DFT results

crystal	space group	case	functional	remark	enthalpy difference with respect to the Pnma structure [meV atom⁻¹]
orthorhombic dimagnesium silicate	Pbam	at 7.5 GPa	PBE+D3(BJ)	doubtful: it includes the strain energy of another functional's geometry	72.86